DFT results

According to DD-r2SCANH with spin-orbit coupling, monoclinic NaSbP₂O₈ (space group C2/m) has a computed electronic band gap of 6.8 eV.